Simulation summary

Formula, Symmetry, Method, Bulk modulus B [GPa]
tin arsenide, P6_3/mmc, PET-OMAD-S (machine-learned potential), 66
AlTiZnGa, Pmmm, DFT-HSE06, 115
Ag3InGa2Te6, C2, DFT-PBEsol, 47
Ni2AuIn2, P3m1, PET-OMat-S (machine-learned potential), 105